Calculated properties

With r2SCAN meta-GGA, we obtain for intermetallic UCo₂Ni₃ in #160 a largest atom-resolved magnetic moment of 1.84 Bohr magnetons, a μ_0M_s of 0.31 T and a magnitude of the spin polarization at the Fermi level of 69 %.
Calculations on CaMg15Ge16AsN31 in P1 with r2SCAN meta-GGA yield a formation energy of -0.68 eV/atom.
Calculations on the intermetallic CaPd₅(112̄0) surface in #191 with r2SCAN meta-GGA yield an E_surf of 1.42 J/m².
With HSE06 hybrid DFT, we obtain for InSbO₄ in #109 a calculated smallest direct gap of 2.21 eV and a calculated SOC-corrected band gap of 2.21 eV.
With HSE06 hybrid DFT, we obtain for the rubidium niobium oxide Rb₃NbO₄ in #198 a calculated smallest direct gap of 5.11 eV, a calculated SOC-corrected band gap of 5.10 eV, a ρ_calc of 3.81 g cm⁻³ and an energy above the convex hull of competing phases of 14 meV per atom.
With r2SCAN meta-GGA, we obtain for AlAsO₄ in #20 a magnetic moment per atom of 0.00 Bohr magnetons per atom.
Calculations on orthorhombic Ru₂Si₃ (elements: metals) with r2SCAN meta-GGA (remark: another defect is cheaper) yield a minimum anti-site pair energy of 3.98 eV.
Calculations on the (10-14) surface of MgHfAs2 in R-3m with r2SCAN meta-GGA yield a vacuum work function of 4.45 eV.